Calculated properties

At the mBJ level, Pd3ZnO6 (Cmmm, No. 65) (-1.5% uniaxial strain parallel to [010]) shows a spectral reflectance at 589 nm of 37.07 %, a refractive index at 589 nm of 4.009, an imaginary part of the refractive index at 589 nm of 0.625, a refractive index at 193 nm of 1.504 and an imaginary part of the refractive index at 193 nm of 1.363.

At the DFT (PBEsol) level, LiMnPO (Pmma, No. 51) shows a spectral reflectance at 589 nm of 39.51 %, a refractive index at 589 nm of 3.453, an imaginary part of the refractive index at 589 nm of 1.733, a refractive index at 193 nm of 1.557 and an imaginary part of the refractive index at 193 nm of 1.616.

At the r2SCAN+rVV10 level, AlIn5N5As (P-6m2, No. 187) shows a spectral reflectance at 589 nm of 34.27 %, a refractive index at 589 nm of 3.579, an imaginary part of the refractive index at 589 nm of 0.903, a refractive index at 193 nm of 1.859 and an imaginary part of the refractive index at 193 nm of 1.789.

At the r2SCAN+D3(BJ) level, AgAuI4 (C2/m, No. 12) shows a spectral reflectance at 589 nm of 15.22 %, a refractive index at 589 nm of 1.416, an imaginary part of the refractive index at 589 nm of 0.919, a refractive index at 193 nm of 1.656 and an imaginary part of the refractive index at 193 nm of 1.678.

According to DFT (r2SCAN), Mg3Al (I4/mmm, No. 139) has a spectral reflectance at 589 nm of 86.07 %, a refractive index at 589 nm of 1.278, an imaginary part of the refractive index at 589 nm of 5.614, a refractive index at 193 nm of 0.132 and an imaginary part of the refractive index at 193 nm of 1.671.

At the HSE06+BSE level, beta-PbO (Pbcm, No. 57) (+2% uniaxial strain parallel to [010]) shows a spectral reflectance at 589 nm of 23.96 % and a refractive index at 589 nm of 2.918. As measured, unstrained PbO (massicot, Pbcm) has a refractive index of 2.61 (at 589 nm).

At the r2SCAN+rVV10 level, Mo2TiSe3Te3 (P3m1, No. 156) (in the unit cell of Zr2TiSe3Te3) shows a spectral reflectance at 589 nm of 29.31 %, a refractive index at 589 nm of 2.626, a refractive index at 193 nm of 1.611 and an imaginary part of the refractive index at 193 nm of 1.301.

At the DFT (PBEsol) level, NaLiRu2O6 (C2, No. 5) shows a spectral reflectance at 589 nm of 20.31 %, a refractive index at 589 nm of 2.212, an imaginary part of the refractive index at 589 nm of 0.887, a refractive index at 193 nm of 2.210 and an imaginary part of the refractive index at 193 nm of 1.908.

At the DSH level, SnMgSe2 (Pmmn, No. 59) shows a spectral reflectance at 589 nm of 38.64 %, a refractive index at 589 nm of 4.149, a refractive index at 193 nm of 1.733 and an imaginary part of the refractive index at 193 nm of 1.791.

According to r2SCAN+D3(BJ), A7 P (R-3m) (-2% biaxial strain in the (0001) plane) has a spectral reflectance at 589 nm of 59.78 %, a refractive index at 589 nm of 4.642, an imaginary part of the refractive index at 589 nm of 3.787, a refractive index at 193 nm of 1.469 and an imaginary part of the refractive index at 193 nm of 3.339. Measurements on unstrained P (I-43m) find a refractive index of 2.117 (at 589 nm, optically isotropic form).

According to DFT (PBEsol), V5Ir (Cmmm) (at 4 GPa) has a spectral reflectance at 589 nm of 62.14 %, a refractive index at 589 nm of 3.490, an imaginary part of the refractive index at 589 nm of 4.088, a refractive index at 193 nm of 1.069 and an imaginary part of the refractive index at 193 nm of 2.588.

According to DFT (LDA), rhombohedral graphite (C) (R-3m, No. 166) has a spectral reflectance at 589 nm of 28.27 %, a refractive index at 589 nm of 2.603, an imaginary part of the refractive index at 589 nm of 1.238, a refractive index at 193 nm of 0.916 and an imaginary part of the refractive index at 193 nm of 0.464. As measured, C (phase not stated) has a refractive index of 2.42 (at 589 nm, 4-coordinate polymorph).

At the DFT (PBEsol) level, Hf6PtAl2 (P-62m, No. 189) (+0.8% uniaxial strain parallel to [1-100]) shows a spectral reflectance at 589 nm of 53.70 %, a refractive index at 589 nm of 3.975, an imaginary part of the refractive index at 589 nm of 3.097, a refractive index at 193 nm of 1.540 and an imaginary part of the refractive index at 193 nm of 2.031.

At the DFT (r2SCAN) level, La2CoNiCu2Si4 (P4mm, No. 99) (ε_biax = +1.5% in the (110) plane) shows a spectral reflectance at 589 nm of 46.70 %, a refractive index at 589 nm of 2.417, an imaginary part of the refractive index at 589 nm of 2.542, a refractive index at 193 nm of 1.790 and an imaginary part of the refractive index at 193 nm of 2.142.

At the DFT (r2SCAN) level, CdGeAs2 (Ama2, No. 40) shows a spectral reflectance at 589 nm of 32.80 %, a refractive index at 589 nm of 3.336, an imaginary part of the refractive index at 589 nm of 1.028, a refractive index at 193 nm of 1.397 and an imaginary part of the refractive index at 193 nm of 2.328. Measurements on CdGeAs2 (chalcopyrite, I-42d) find a refractive index of 3.6 (mid-infrared).

According to DFT (PBEsol), Mo2Si (P-62m, No. 189) (in the unit cell of Fe2Si) has a spectral reflectance at 589 nm of 58.95 %, a refractive index at 589 nm of 5.089, an imaginary part of the refractive index at 589 nm of 3.537, a refractive index at 193 nm of 1.772 and an imaginary part of the refractive index at 193 nm of 2.888.

At the MS-PBEl level, Co2PdGeSi2 (P4/mmm) (at 12 GPa) shows a spectral reflectance at 589 nm of 51.76 %, a refractive index at 589 nm of 2.584, an imaginary part of the refractive index at 589 nm of 2.930, a refractive index at 193 nm of 2.865 and an imaginary part of the refractive index at 193 nm of 2.469.

At the DFT (PBEsol) level, VMo2 (P21/m, No. 11) shows a spectral reflectance at 589 nm of 62.29 % and a refractive index at 193 nm of 0.797.

According to DFT (r2SCAN), AgZn2GaO4 (Ama2, No. 40) has a spectral reflectance at 589 nm of 12.63 %, a refractive index at 589 nm of 2.028, an imaginary part of the refractive index at 589 nm of 0.341, a refractive index at 193 nm of 2.011 and an imaginary part of the refractive index at 193 nm of 0.594.

At the DFT (r2SCAN) level, Lu3NiAl3Ge2 (P-62m, No. 189) shows a spectral reflectance at 589 nm of 48.72 %, a refractive index at 589 nm of 3.566, an imaginary part of the refractive index at 589 nm of 2.640, a refractive index at 193 nm of 1.226 and an imaginary part of the refractive index at 193 nm of 2.288.

At the DFT (PBEsol) level, Pd2Cu2Sn (C2/m, No. 12) ((001) biaxial strain, ε_∥ = +3%, ε_⊥ = 0) shows a spectral reflectance at 589 nm of 55.23 %, a refractive index at 589 nm of 1.829, an imaginary part of the refractive index at 589 nm of 2.888, a refractive index at 193 nm of 1.449 and an imaginary part of the refractive index at 193 nm of 1.860.

According to DFT (PBEsol), KCuGaF6 (C2, No. 5) has a spectral reflectance at 589 nm of 4.261 %, a refractive index at 589 nm of 1.520, an imaginary part of the refractive index at 589 nm of 0.001, a refractive index at 193 nm of 1.595 and an imaginary part of the refractive index at 193 nm of 0.105.

At the AM05 level, CsCl-type TaRu shows a spectral reflectance at 589 nm of 49.64 %, a refractive index at 589 nm of 4.385, an imaginary part of the refractive index at 589 nm of 2.415, a refractive index at 193 nm of 1.292 and an imaginary part of the refractive index at 193 nm of 3.227.

At the GAM level, SnAsTe3 (P21/m) shows a spectral reflectance at 589 nm of 55.95 %, a refractive index at 589 nm of 3.983, an imaginary part of the refractive index at 589 nm of 3.367, a refractive index at 193 nm of 0.823 and an imaginary part of the refractive index at 193 nm of 1.803.

At the DFT (LDA) level, B2 NiTi (under an applied pressure of 16 GPa) shows a spectral reflectance at 589 nm of 30.60 %, a refractive index at 589 nm of 2.629, an imaginary part of the refractive index at 589 nm of 1.408, a refractive index at 193 nm of 0.727 and an imaginary part of the refractive index at 193 nm of 2.262.

According to r2SCAN+D3(BJ), Hg4Se3S (Pm, No. 6) (remark: doubtful: the cells may differ in a second way, such as a distortion that only some of them made, so their differences needn't come from the stated change) has a spectral reflectance at 589 nm of 30.14 %.

At the HSE06+BSE level, InGa4AlN6 (P3, No. 143) (-0.5% uniaxial strain parallel to [0001]) shows a spectral reflectance at 589 nm of 18.26 % and a refractive index at 589 nm of 2.492.

According to mBEEF, AuAg2Te2 (C2/m) (+1.2% biaxial strain in the (010) plane) has a spectral reflectance at 589 nm of 51.66 %, a refractive index at 589 nm of 2.966, an imaginary part of the refractive index at 589 nm of 2.969, a refractive index at 193 nm of 1.254 and an imaginary part of the refractive index at 193 nm of 1.753.

According to DFT (PBEsol), Pd4NiAgSn2 (P4/nmm, No. 129) has a spectral reflectance at 589 nm of 54.00 %, a refractive index at 589 nm of 2.078, an imaginary part of the refractive index at 589 nm of 2.932, a refractive index at 193 nm of 1.650 and an imaginary part of the refractive index at 193 nm of 1.788.

According to DFT (PBEsol), AgCuCl6 (R-3, No. 148) has a spectral reflectance at 589 nm of 51.33 %, a refractive index at 589 nm of 1.362, an imaginary part of the refractive index at 589 nm of 2.370, a refractive index at 193 nm of 1.926 and an imaginary part of the refractive index at 193 nm of 0.374.

According to DFT (LDA), Y4P3Bi (Pm-3m, No. 221) has a spectral reflectance at 589 nm of 37.16 %, a refractive index at 589 nm of 3.067, an imaginary part of the refractive index at 589 nm of 1.727, a refractive index at 193 nm of 1.619 and an imaginary part of the refractive index at 193 nm of 2.165.

At the DFT (PBEsol) level, Rh5AgP (P4/mmm, No. 123) shows a spectral reflectance at 589 nm of 68.69 %, a refractive index at 589 nm of 1.893, an imaginary part of the refractive index at 589 nm of 3.977, a refractive index at 193 nm of 1.400 and an imaginary part of the refractive index at 193 nm of 1.636.